Simulation summary

compound; space group; system; functional; result; lab value
SnGe2SiO8; Imm2; B substituting for Ge (site 2 of 2), 25% B; HSE03; "computed largest energy gap near the Fermi level 2.889 eV; computed highest occupied to lowest unoccupied eigenvalue gap 0.271 eV; maximum local spin moment 0.313 μB"; -
CuAu-ordered Ga0.5Al0.5As; No. 115; neutral Cu_i, 32-atom supercell; PBE; "computed largest energy gap near the Fermi level 0.508 eV; computed highest occupied to lowest unoccupied eigenvalue gap 0.000 eV"; -
MgScSe2I; No. 119; Mn_Sc, 1/5 substitution; PBEsol; "computed largest energy gap near the Fermi level 1.148 eV; computed highest occupied to lowest unoccupied eigenvalue gap 0.000 eV"; -
GaAl4As3Sb2; Cm; neutral Al interstitial, 30-atom cell; RPBE; "computed largest energy gap near the Fermi level 0.328 eV; computed highest occupied to lowest unoccupied eigenvalue gap 0.000 eV"; -
Ge7Si5; No. 1; neutral H_i, 24-atom supercell; r2SCAN; "computed largest energy gap near the Fermi level 0.453 eV; computed highest occupied to lowest unoccupied eigenvalue gap 0.000 eV"; -
ordered Zr0.75Ti0.25O2; No. 121; neutral O_i, 24-atom supercell; PBEsol; "computed largest energy gap near the Fermi level 3.034 eV; computed highest occupied to lowest unoccupied eigenvalue gap 3.034 eV"; -
ordered Ga0.5In0.5As; No. 156; Zn_In (site 1 of 2), 1/8 substitution; r2SCAN+D3(BJ); "computed largest energy gap near the Fermi level 0.311 eV; computed highest occupied to lowest unoccupied eigenvalue gap 0.000 eV"; undoped Ga0.5In0.5As (alloy, F-43m): band gap = 0.75 eV
ordered In0.25Ga0.75Se; -; Ge_In in a sheet, 1/4 substitution; PBEsol+D3; "computed largest energy gap near the Fermi level 1.515 eV; computed highest occupied to lowest unoccupied eigenvalue gap 0.000 eV"; -
In2AlGaS6; No. 146; neutral Li_i, 30-atom supercell; r2SCAN; "computed largest energy gap near the Fermi level 1.537 eV; computed highest occupied to lowest unoccupied eigenvalue gap 0.000 eV"; -
BeZnSe2; P3m1; neutral Be-on-Zn antisite, 36-atom cell; HSE06@PBE; "computed largest energy gap near the Fermi level 3.316 eV; computed highest occupied to lowest unoccupied eigenvalue gap 3.316 eV"; -
InAl5P6; No. 1; Sn_Al (site 1 of 5), 1/10 substitution; PBE; "computed largest energy gap near the Fermi level 1.090 eV; computed highest occupied to lowest unoccupied eigenvalue gap 0.000 eV"; -
ordered Cs0.5Li0.5Br; No. 129; -; HSE06@PBE; "computed largest energy gap near the Fermi level 5.180 eV; computed highest occupied to lowest unoccupied eigenvalue gap 5.180 eV"; -